Calculated properties

compound, symmetry, case, method, remark, γ_surf [J/m2], expt.
InGaAs2, P3m1, "(11-20) surface, 6.3 Å film", optB88-vdW, doubtful: it includes the strain energy of another functional's geometry, 0.58, -
fluorite-type CoSi2, Fm-3m, "(110) surface, 3.8 Å film", SevenNet-l3i5 (machine-learned potential), -, 1.71, -
Sc3InAlN5, I4mm, "(110) surface, 4.5 Å film", PBE, doubtful: it includes the strain energy of another functional's geometry, 0.99, -
MnFe2Co (110) surface, #99, film thickness 5.9 Å, MACE-MPA-0 (machine-learned potential), -, 2.30, -
SnGeSeTe (010) surface, #8, film thickness 8.4 Å, PET-OMat-S (machine-learned potential), -, 0.17, -
CuZn (11-20) surface, #166, film thickness 3.9 Å, MACE-MPA-0 (machine-learned potential), -, 1.13, -
HfTiC2, P4/mmm, "(110) surface, 8.9 Å film", MACE-MPA-0 (machine-learned potential), -, 2.01, -
ZrNbCN (11-20) surface, #160, film thickness 8.0 Å, PBEsol, -, 3.07, -
Ga5As4Sb (010) surface, #44, film thickness 10.2 Å, r2SCAN, doubtful: it includes the strain energy of another functional's geometry, 0.69, -
InGaO3, R-3, "(0001) surface, 9.4 Å film", PBEsol, -, 1.17, -
Ti, Fm-3m, "(110) surface, 10.0 Å film", PW91, doubtful: it includes the strain energy of another functional's geometry, 1.84, "Ti (phase not stated): mean surface energy 1.7 J/m² (high temperature, printed temperature unit doubtful)"
Sn3CGe2 (11-20) surface, #156, film thickness 4.1 Å, PBE, doubtful: it includes the strain energy of another functional's geometry, 0.39, -
zinc-blende GaN, F-43m, "(110) surface, 20.7 Å film", Tersoff (force field), -, 2.04, -
MnCuZn2 (110) surface, #123, film thickness 5.8 Å, PBE, -, 1.38, -
CdBiS2Cl (001) surface, #62, film thickness 6.3 Å, PBEsol, -, 0.50, -
SrCoNiAs2 (100) surface, #119, film thickness 4.0 Å, SevenNet-l3i5 (machine-learned potential), -, 0.72, -
Ru2PtNi (010) surface, #12, film thickness 8.1 Å, r²SCAN+rVV10, doubtful: it includes the strain energy of another functional's geometry, 2.98, -
TiTaSi2 (100) surface, #71, film thickness 8.9 Å, WC, doubtful: it includes the strain energy of another functional's geometry, 2.26, -
NbWCN (11-20) surface, #156, film thickness 5.9 Å, PBE, -, 3.14, -
CoNiSi2 (100) surface, #31, film thickness 7.9 Å, PBE, -, 2.00, -
Ga3AsSb2 (11-20) surface, #156, film thickness 8.6 Å, r²SCAN+D4, doubtful: it includes the strain energy of another functional's geometry, 0.65, -
Nb3V, Pmma, "(100) surface, 8.0 Å film", PBE, doubtful: it includes the strain energy of another functional's geometry, 2.31, -
SrPb (010) surface, #63, film thickness 12.4 Å, PET-MAD-S 1.6 (machine-learned potential), -, 0.34, -
Ta4InTe4Se4 (001) surface, #216, film thickness 5.5 Å, PET-OMAD-S (machine-learned potential), -, 0.38, -